Simulation summary

## C$_{12}$H$_{38}$CuO$_{14}$S$_8$ (P$\bar{1}$)
r²SCAN+rVV10 results
opposite-spin valence band edge below the VBM: 0.40 eV
energy of the other spin channel's band edge above the conduction band minimum: 2.54 eV

## Ba$_4$Nb$_2$TcO$_{12}$ (R3m)
r²SCAN results
opposite-spin valence band edge below the VBM: 1.57 eV
energy of the other spin channel's band edge above the conduction band minimum: 0.33 eV

## Cs2U3PuO12 (R-3m)
r²SCAN+U results
opposite-spin valence band edge below the VBM: 0.75 eV
energy of the other spin channel's band edge above the conduction band minimum: 0.02 eV

## Rb3CePu2S6 (C2/m)
r²SCAN+rVV10 results
opposite-spin valence band edge below the VBM: 2.17 eV
energy of the other spin channel's band edge above the conduction band minimum: 0.81 eV

## TlCaCeBr$_6$ (P$\bar{3}$1c)
r²SCAN+U results
opposite-spin valence band edge below the VBM: 0.80 eV
energy of the other spin channel's band edge above the conduction band minimum: 0.85 eV

## Rb$_2$CuFe(CN)$_6$ (I4/mmm)
r²SCAN results
opposite-spin valence band edge below the VBM: 0.02 eV
energy of the other spin channel's band edge above the conduction band minimum: 3.06 eV

## ZnMn3F8 (C222)
r²SCAN+U results
opposite-spin valence band edge below the VBM: 0.25 eV
energy of the other spin channel's band edge above the conduction band minimum: 0.22 eV

## CsTlUBr$_6$ (P$\bar{3}$1c)
r²SCAN+U results
opposite-spin valence band edge below the VBM: 0.68 eV
energy of the other spin channel's band edge above the conduction band minimum: 0.98 eV

## La$_2$MgRuO$_6$ (R$\bar{3}$)
r²SCAN results
opposite-spin valence band edge below the VBM: 0.47 eV
energy of the other spin channel's band edge above the conduction band minimum: 2.02 eV

## RaFeTeO$_6$ (P312)
r²SCAN+U results
opposite-spin valence band edge below the VBM: 0.88 eV
energy of the other spin channel's band edge above the conduction band minimum: 1.32 eV

## CsEuSiS$_4$ (P2$_1$2$_1$2$_1$)
r²SCAN+rVV10 results
opposite-spin valence band edge below the VBM: 0.20 eV
energy of the other spin channel's band edge above the conduction band minimum: 3.66 eV

## KNaMoBr6 (P-31c)
r²SCAN+U+rVV10 results
opposite-spin valence band edge below the VBM: 0.31 eV
energy of the other spin channel's band edge above the conduction band minimum: 1.55 eV

## Co(BrO4)2·6H2O (P-3m1)
r²SCAN+rVV10 results
opposite-spin valence band edge below the VBM: 0.96 eV
energy of the other spin channel's band edge above the conduction band minimum: 0.00 eV

## K$_2$PaBr$_6$ (P2$_1$/c)
r²SCAN+rVV10 results
opposite-spin valence band edge below the VBM: 2.47 eV
energy of the other spin channel's band edge above the conduction band minimum: 0.44 eV

## C$_{12}$H$_{10}$CuN$_4$O$_{11}$ (P$\bar{1}$)
r²SCAN+rVV10 results
opposite-spin valence band edge below the VBM: 0.00 eV
energy of the other spin channel's band edge above the conduction band minimum: 0.28 eV

## plutonium(IV) selenite (P2$_1$/c)
r²SCAN+U results
opposite-spin valence band edge below the VBM: 0.22 eV
energy of the other spin channel's band edge above the conduction band minimum: 1.06 eV

## SrCr3O(PO4)3 (P21/m)
r²SCAN+U results
opposite-spin valence band edge below the VBM: 0.54 eV
energy of the other spin channel's band edge above the conduction band minimum: 0.00 eV

## Ca$_2$YNpN$_4$ (P2/m)
r²SCAN results
opposite-spin valence band edge below the VBM: 1.29 eV
energy of the other spin channel's band edge above the conduction band minimum: 0.23 eV

## CoW$_2$Cl$_{10}$ (Cc)
r²SCAN+U+rVV10 results
opposite-spin valence band edge below the VBM: 0.91 eV
energy of the other spin channel's band edge above the conduction band minimum: 0.73 eV

## ZnCoPuO$_6$ (P$\bar{3}$1c)
r²SCAN+U results
opposite-spin valence band edge below the VBM: 0.02 eV
energy of the other spin channel's band edge above the conduction band minimum: 0.32 eV

## CsGd(SO4)2 (P-3)
r²SCAN results
opposite-spin valence band edge below the VBM: 0.00 eV
energy of the other spin channel's band edge above the conduction band minimum: 1.43 eV

## triclinic C15H13Cl3EuN3O (P-1, No. 2)
r²SCAN+rVV10 results
opposite-spin valence band edge below the VBM: 0.00 eV
energy of the other spin channel's band edge above the conduction band minimum: 2.77 eV

## K$_3$Na$_3$VI$_8$ (R$\bar{3}$m)
r²SCAN+U+rVV10 results
opposite-spin valence band edge below the VBM: 0.73 eV
energy of the other spin channel's band edge above the conduction band minimum: 0.86 eV

## MoSi$_2$O$_6$ (C2/c)
r²SCAN+U results
opposite-spin valence band edge below the VBM: 1.75 eV
energy of the other spin channel's band edge above the conduction band minimum: 1.22 eV

## Na$_2$BaCuV$_2$O$_8$ (C2/c)
r²SCAN+U results
opposite-spin valence band edge below the VBM: 0.22 eV
energy of the other spin channel's band edge above the conduction band minimum: 1.58 eV

## BaMg30FeO32 (P4/mmm)
r²SCAN+U results
opposite-spin valence band edge below the VBM: 0.01 eV
energy of the other spin channel's band edge above the conduction band minimum: 0.05 eV

## Ni$_2$MnSbO$_6$ (P1)
r²SCAN+U results
opposite-spin valence band edge below the VBM: 0.47 eV
energy of the other spin channel's band edge above the conduction band minimum: 1.54 eV

## NiV$_3$O$_8$ (P1)
r²SCAN+U results
opposite-spin valence band edge below the VBM: 0.72 eV
energy of the other spin channel's band edge above the conduction band minimum: 0.27 eV

## La$_{10}$Os$_2$Br$_{15}$ (P$\bar{1}$)
r²SCAN+rVV10 results
opposite-spin valence band edge below the VBM: 0.13 eV
energy of the other spin channel's band edge above the conduction band minimum: 0.10 eV

## CaEuAl$_3$O$_7$ (P2$_1$)
r²SCAN results
opposite-spin valence band edge below the VBM: 0.31 eV
energy of the other spin channel's band edge above the conduction band minimum: 3.91 eV

## Li$_5$VO$_4$F (Cc)
r²SCAN+U results
opposite-spin valence band edge below the VBM: 2.63 eV
energy of the other spin channel's band edge above the conduction band minimum: 0.73 eV

## Cs$_2$VS$_3$ (Cmcm)
r²SCAN+rVV10 results
opposite-spin valence band edge below the VBM: 0.51 eV
energy of the other spin channel's band edge above the conduction band minimum: 0.38 eV